| Formula | Symmetry | System | Method | Remark | Result |
|---|---|---|---|---|---|
| ruthenium metal | P6_3/mmc | ordered alloy with Os substituting for 1 of 16 Ru atoms, neutral Ru15Os supercell, space group P-6m2, uniaxial tension along [0001], all other stress components relaxed | r²SCAN | - | volume change (at 1% tensile strain) 0.5 %; volume change (at 2.5% tensile strain) 1.4 %; volume change (at 5% tensile strain) 3.0 %; volume change (at 7.5% tensile strain) 4.7 %; volume change (at 8.8% tensile strain) 5.5 %; volume change (at 10% tensile strain) 6.4 % |
| silicon carbide | F-43m | compressed along the [110] axis, cell otherwise free to relax | r²SCAN | past the first instability in r2SCAN | volume change (at 24% compressive strain) -14.3 % |
| WS2 | P63/mmc | 2H polytype, in tension along [10-10], other stresses relaxed | r2SCAN+rVV10 | - | volume change (at 1% tensile strain) 0.6 %; volume change (at 2.5% tensile strain) 1.6 %; volume change (at 5% tensile strain) 3.1 %; volume change (at 7.5% tensile strain) 4.6 %; volume change (at 10% tensile strain) 6.0 %; volume change (at 12.5% tensile strain) 7.5 % |
| tantalum metal | Im-3m | under uniaxial tension along [110], all other stress components relaxed | r²SCAN | past the first instability in r2SCAN | volume change (at 7.5% tensile strain) 2.4 % |
| silicon | P6_3/mmc | hexagonal-diamond structure, in shear on (10-10) along [-12-10], other stresses relaxed | r²SCAN | - | volume change (at 1.4% shear strain) 0.0 %; volume change (at 3.5% shear strain) 0.0 %; volume change (at 7% shear strain) -0.1 %; volume change (at 10.5% shear strain) -0.2 %; volume change (at 14% shear strain) -0.5 %; volume change (at 17.5% shear strain) -0.9 % |
| aluminum nitride | P6_3mc | ordered alloy with B substituting for 1 of 8 Al atoms, hexagonal wurtzite, P3m1-symmetric Al7BN8 cell with no net charge, stretched along [0001], free of lateral and shear stress | r²SCAN | the structure may change to another form before the highest stress | volume change (at 14.4% tensile strain) 10.6 %; volume change (at 14.7% tensile strain) 10.9 %; volume change (at 15.3% tensile strain) 11.4 %; volume change (at 16.6% tensile strain) 12.7 %; volume change (at 17.8% tensile strain) 13.8 %; volume change (at 18.4% tensile strain) 14.4 % |
| platinum dialuminide | Fm-3m | fluorite structure, [100] tension at a constant hydrostatic pressure of 4 GPa, other stress components relaxed, stress and strain relative to the hydrostatic state | r²SCAN | past the first instability in r2SCAN | volume change (at 10% tensile strain) 1.7 %; volume change (at 12.5% tensile strain) 2.0 %; volume change (at 15% tensile strain) 2.4 %; volume change (at 17.5% tensile strain) 2.8 %; volume change (at 20% tensile strain) 3.2 %; volume change (at 22.5% tensile strain) 3.8 % |
| gallium antimonide | F-43m | under uniaxial tension along [100], all other stress components relaxed | r²SCAN | - | volume change (at 1% tensile strain) 0.4 %; volume change (at 2.5% tensile strain) 1.0 %; volume change (at 5% tensile strain) 2.2 %; volume change (at 7.5% tensile strain) 3.5 %; volume change (at 10% tensile strain) 4.8 %; volume change (at 12.5% tensile strain) 6.3 % |
| Zr | P63/mmc | in shear on (10-10) along [-12-10], other stresses relaxed | r²SCAN | - | volume change (at 1.4% shear strain) 0.0 %; volume change (at 3.5% shear strain) 0.0 %; volume change (at 5.2% shear strain) 0.0 %; volume change (at 6.1% shear strain) 0.0 %; volume change (at 7% shear strain) 0.0 %; volume change (at 7.9% shear strain) 0.0 % |
| indium(III) phosphide | F-43m | ordered alloy with C substituting for 1 of 8 P atoms, charge-neutral In8P7C cell with F-43m symmetry, sheared on the (111) plane in the [11-2] direction, remaining stresses relaxed to zero | r²SCAN | - | volume change (at 38.5% shear strain) -5.3 % |
| elemental silver | Fm-3m | under uniaxial tension along [111], all other stress components relaxed | r²SCAN | past the first instability in r2SCAN | volume change (at 10% tensile strain) 5.4 %; volume change (at 12.5% tensile strain) 7.0 %; volume change (at 15% tensile strain) 8.7 %; volume change (at 17.5% tensile strain) 10.6 %; volume change (at 20% tensile strain) 12.4 %; volume change (at 21.3% tensile strain) 13.4 % |
| Mo | Im-3m | ordered alloy with As on 1 of 16 Mo sites, neutral Mo15As cell of symmetry Pm-3m, in tension along [100], other stresses relaxed | r²SCAN | - | volume change (at 13.4% tensile strain) 4.5 %; volume change (at 15% tensile strain) 4.6 %; volume change (at 17.5% tensile strain) 4.2 % |
| germanium monotelluride | R3m | polar rhombohedral, pulled along [10-11], all other stress components relaxed to zero | r²SCAN | - | volume change (at 13.8% tensile strain) 8.8 %; volume change (at 15% tensile strain) 9.9 %; volume change (at 17.5% tensile strain) 12.9 % |
| titanium disilicide | P6_222 | C40 phase, pure shear stress on the (0001) plane in the [-12-10] direction | r²SCAN | past the first instability in r2SCAN | volume change (at 27% shear strain) 0.7 %; volume change (at 28% shear strain) 1.0 %; volume change (at 28.9% shear strain) 1.2 %; volume change (at 29.8% shear strain) 1.6 %; volume change (at 31.5% shear strain) 2.3 % |
| PtCoO2 | R-3m | delafossite structure, in shear on (0001) along [0-110], other stresses relaxed | r²SCAN | run without spin, though a magnetic state lies lower at the highest stress | volume change (at 1.4% shear strain) 0.0 %; volume change (at 3.5% shear strain) 0.0 %; volume change (at 7% shear strain) -0.1 %; volume change (at 10.5% shear strain) -0.3 %; volume change (at 14% shear strain) -0.5 %; volume change (at 17.5% shear strain) -0.8 % |
| nickel monosilicide | Pnma | MnP prototype, b < a < c setting, uniaxial deformation normal to the (010) plane, in-plane lattice fixed | r²SCAN | - | volume change (at 1.2% tensile strain) 1.2 %; volume change (at 3% tensile strain) 3.0 %; volume change (at 6% tensile strain) 6.0 %; volume change (at 9% tensile strain) 9.0 %; volume change (at 12% tensile strain) 12.0 % |